First-principles data

Task: estimate the detailed balance with unit sticking on r2SCAN+rVV10//rev-vdW-DF2 result for Co/Si-terminated CoSi2(110) with adsorbed CoCl2 (remark: the same calculation in rev-vdW-DF2 missed its lab check on binding energies).
Answer: base-10 logarithm of the desorption rate constant in s⁻¹ at 200 °C -12.7, base-10 logarithm of the desorption rate constant in s⁻¹ at 300 °C -7.4 and base-10 logarithm of the desorption rate constant in s⁻¹ at 400 °C -3.7

Task: estimate the detailed balance with unit sticking on r2SCAN+rVV10//rev-vdW-DF2 result for Mo(110) with adsorbed HBr (remark: the same calculation in rev-vdW-DF2 missed its lab check on binding energies).
Answer: base-10 logarithm of the desorption rate constant in s⁻¹ at 200 °C 9.0, base-10 logarithm of the desorption rate constant in s⁻¹ at 300 °C 9.9 and base-10 logarithm of the desorption rate constant in s⁻¹ at 400 °C 10.6

Q: What does detailed balance with unit sticking on r2SCAN+rVV10//rev-vdW-DF2 give for MoO2Cl2/MoSi2(10-11) (hexagonal phase, Si termination) (remark: the same calculation in rev-vdW-DF2 missed its lab check on binding energies)?
A: The base-10 logarithm of the desorption rate constant in s⁻¹ at 200 °C is -21.4, the base-10 logarithm of the desorption rate constant in s⁻¹ at 300 °C is -14.5 and the base-10 logarithm of the desorption rate constant in s⁻¹ at 400 °C is -9.7.

Q: What does detailed balance with unit sticking on RPBE//rev-vdW-DF2 give for AlBr2Cl adsorbed on the Al-terminated Al3Ta(110) surface (remark: the same calculation in rev-vdW-DF2 missed its lab check on binding energies)?
A: The base-10 logarithm of the desorption rate constant in s⁻¹ at 200 °C is 2.3, the base-10 logarithm of the desorption rate constant in s⁻¹ at 300 °C is 4.9 and the base-10 logarithm of the desorption rate constant in s⁻¹ at 400 °C is 6.6.

Task: estimate the detailed balance with unit sticking on r2SCAN+rVV10//rev-vdW-DF2 result for Al/Sc-terminated Al3Sc(111) with adsorbed CO2 (remark: the same calculation in rev-vdW-DF2 missed its lab check on binding energies).
Answer: base-10 logarithm of the desorption rate constant in s⁻¹ at 200 °C 2.9, base-10 logarithm of the desorption rate constant in s⁻¹ at 300 °C 5.3 and base-10 logarithm of the desorption rate constant in s⁻¹ at 400 °C 7.0

Q: What does detailed balance with unit sticking on optB88-vdW//rev-vdW-DF2 give for TiF3 adsorbed on N/Ti-terminated TiN(100) (remark: the same calculation in rev-vdW-DF2 missed its lab check on binding energies)?
A: The base-10 logarithm of the desorption rate constant in s⁻¹ at 200 °C is -10.9, the base-10 logarithm of the desorption rate constant in s⁻¹ at 300 °C is -5.9 and the base-10 logarithm of the desorption rate constant in s⁻¹ at 400 °C is -2.4.

Task: estimate the detailed balance with unit sticking on optB88-vdW//rev-vdW-DF2 result for Rh(111) with adsorbed AlF (remark: the same calculation in rev-vdW-DF2 missed its lab check on binding energies).
Answer: base-10 logarithm of the desorption rate constant in s⁻¹ at 200 °C -16.8, base-10 logarithm of the desorption rate constant in s⁻¹ at 300 °C -11.1 and base-10 logarithm of the desorption rate constant in s⁻¹ at 400 °C -7.2

Q: What does detailed balance with unit sticking on rev-vdW-DF2 give for Ru(C2H5)Cp(CO)2 adsorbed on Ru(0001) (remark: this method missed its lab check on binding energies)?
A: The base-10 logarithm of the desorption rate constant in s⁻¹ at 200 °C is -10.2, the base-10 logarithm of the desorption rate constant in s⁻¹ at 300 °C is -5.1 and the base-10 logarithm of the desorption rate constant in s⁻¹ at 400 °C is -1.5.